DFT results

With r2SCAN-D4//PBE0-D3(BJ), we obtain for the gas-phase reaction Sr(dmamp)2 → Sr(dmamp) + dmamp (dmamp: 1-dimethylamino-2-methyl-2-propoxo) (remark: not checked against measurements) a bond dissociation enthalpy at 298 K of 386.8 kJ/mol.

With ωB97M(2)//PBE0-D3(BJ), we obtain for the gas-phase reaction Hf(NMe2)3(NC4H8) → Hf(NMe2)3 + NC4H8 (NC4H8: pyrrolidino) (remark: not checked against measurements) a bond dissociation enthalpy at 298 K of 395.0 kJ/mol.

Calculations on the gas-phase reaction Nb(vinyl)Cl4 → NbCl4 + vinyl with r2SCAN-D4//PBE0-D3(BJ) (remark: not checked against measurements) yield a bond dissociation enthalpy at 298 K of 195.0 kJ/mol.

With PBE0-D3(BJ), we obtain for the gas-phase reaction BEt3 → BEt2 + Et (remark: not checked against measurements) a bond dissociation enthalpy at 298 K of 401.4 kJ/mol and a reaction entropy at 298 K and 1 bar of 208 J/(mol K).

With CCSD(T)//PBE0-D3(BJ), we obtain for the gas-phase reaction ZrEt4 → ZrEt3 + Et (remark: not checked against measurements) a bond dissociation enthalpy at 298 K of 292.8 kJ/mol.

With PBE0-D3(BJ), we obtain for the gas-phase reaction PCl2(SMe) → PCl2 + SMe (remark: not checked against measurements) a bond dissociation enthalpy at 298 K of 254.8 kJ/mol and a reaction entropy at 298 K and 1 bar of 170 J/(mol K).

With ωB97M(2)//PBE0-D3(BJ), we obtain for the gas-phase reaction GeH3Et → GeH2Et + H a bond dissociation enthalpy at 298 K of 357.0 kJ/mol.

With PBE0-D3(BJ), we obtain for the gas-phase reaction LaHCl2 → LaCl2 + H (remark: not checked against measurements) a bond dissociation enthalpy at 298 K of 277.7 kJ/mol and a reaction entropy at 298 K and 1 bar of 99 J/(mol K).